r²SCAN gives the neutral Pd$_{La}$ defect (18-fold site) in BLaNi$_3$Pd (P6/mmm) (36 atoms per supercell) an electronic DOS in a window of about ±0.4 eV centered on the Fermi energy of 0.396 states/eV per atom.
r2SCAN+SOC predicts that a neutral Zr-on-Pd antisite in ZrPdIn2 (P4/mmm) (32-atom cell) has an electronic DOS in a window of about ±0.4 eV centered on the Fermi energy of 0.458 states/eV per atom.
LDA predicts that Ge$_3$MoNbSi (Amm2) has an electronic DOS in a window of about ±0.4 eV centered on the Fermi energy of 0.313 states/eV per atom.
vdW-DF-cx gives La$_2$Ni$_3$Ru (R$\bar{3}$m) an electronic DOS in a window of about ±0.4 eV centered on the Fermi energy of 0.842 states/eV per atom.
HSE06 predicts that the N$_{B}$ defect in AlB2-type vanadium diboride (1 of 16 replaced) has an electronic DOS in a window of about ±0.4 eV centered on the Fermi energy of 0.363 states/eV per atom.
LDA predicts that Pt substituting for Cu (next to 8 Cu and 4 Rh) in Rh2Cu5 (P-1) (1 in 20) has an electronic DOS in a window of about ±0.4 eV centered on the Fermi energy of 1.000 states/eV per atom.
r²SCAN predicts that Co$_2$FeGa$_2$Ir$_2$Mn (P$\bar{4}$m2) has an electronic DOS in a window of about ±0.4 eV centered on the Fermi energy of 0.414 states/eV per atom, a DOS spin polarization near E$_F$ of 10.66 % and a largest local magnetic moment (spin contribution) of 3.467 Bohr magnetons.
PBEsol predicts that Cd substituting for Al (next to 6 Al, 2 Nb and 4 Ti) in Ti4NbAl5 (Cm) (1 in 15) has an electronic DOS in a window of about ±0.4 eV centered on the Fermi energy of 0.775 states/eV per atom.
r²SCAN gives the In$_{Al}$ defect in AlFe$_2$W (P4/mmm) (1 of 8 replaced) (remark: doubtful: the cells may be in different spin or electronic states, so their differences needn't come from the stated change) an electronic DOS in a window of about ±0.4 eV centered on the Fermi energy of 0.703 states/eV per atom.
PBEsol predicts that a neutral C vacancy in Ta2Nb4CN5 (P-6m2) (48-atom cell) has an electronic DOS in a window of about ±0.4 eV centered on the Fermi energy of 0.243 states/eV per atom.
HSE06 predicts that MgSc3In2 (P-3m1) has an electronic DOS in a window of about ±0.4 eV centered on the Fermi energy of 0.526 states/eV per atom.
SCAN+rVV10 gives Mo$_2$Si$_3$Ti$_3$ (Amm2) an electronic DOS in a window of about ±0.4 eV centered on the Fermi energy of 0.689 states/eV per atom.
HSE12s predicts that 1T-TaS2 (P-3m1) has an electronic DOS in a window of about ±0.4 eV centered on the Fermi energy of 0.403 states/eV per atom.
OFR2 predicts that the Hf$_{Pt}$ defect (site 1 of 2) in D024 Pt$_3$Ti (P6$_3$/mmc) (1 of 24 replaced) has an electronic DOS in a window of about ±0.4 eV centered on the Fermi energy of 0.575 states/eV per atom.
TM gives MoNb$_2$TaW$_2$ (Amm2) an electronic DOS in a window of about ±0.4 eV centered on the Fermi energy of 0.727 states/eV per atom.
PBEsol predicts that the neutral V$_{Se}$ defect (next to 3 Ba and 3 La) in BaLa$_2$Se$_3$ (P$\bar{3}$m1) (24 atoms per supercell) has an electronic DOS in a window of about ±0.4 eV centered on the Fermi energy of 0.570 states/eV per atom.
PBEsol predicts that Al$_3$Co$_2$NbTi$_2$ (Pmm2) has an electronic DOS in a window of about ±0.4 eV centered on the Fermi energy of 0.926 states/eV per atom, a DOS spin polarization near E$_F$ of 5.97 % and a largest local magnetic moment (spin contribution) of 0.546 Bohr magnetons.
vdW-DF-cx gives Ge$_3$Si$_3$Y$_4$ (Cm) an electronic DOS in a window of about ±0.4 eV centered on the Fermi energy of 0.357 states/eV per atom.
TM gives BaFe2Se4 (I4/m) (remark: not the ground state; doubtful) an electronic DOS in a window of about ±0.4 eV centered on the Fermi energy of 0.863 states/eV per atom.
LDA predicts that anti-rutile dititanium nitride has an electronic DOS in a window of about ±0.4 eV centered on the Fermi energy of 0.534 states/eV per atom.
r²SCAN predicts that the Pd$_{Pt}$ defect (4-fold site) in CoGe$_4$La$_2$Pt$_3$ (C222) (1 of 9 replaced) has an electronic DOS in a window of about ±0.4 eV centered on the Fermi energy of 0.481 states/eV per atom, a DOS spin polarization near E$_F$ of -5.18 %, a total magnetic moment per cell of 4.244 Bohr magnetons and a largest local magnetic moment (spin contribution) of 1.540 Bohr magnetons.
PBEsol predicts that the Ga$_{Si}$ defect (site 5 of 5) in Ni$_3$PtSi$_5$ (P3m1) (1 of 20 replaced) has an electronic DOS in a window of about ±0.4 eV centered on the Fermi energy of 0.299 states/eV per atom.
LDA (VWN) gives Nb2GaN (P63/mmc) an electronic DOS in a window of about ±0.4 eV centered on the Fermi energy of 0.484 states/eV per atom.
r²SCAN predicts that As$_6$TaW$_5$ (Amm2) has an electronic DOS in a window of about ±0.4 eV centered on the Fermi energy of 0.516 states/eV per atom and a mixing energy relative to WAs and TaAs in the Cmcm structure of 12.51 meV atom⁻¹.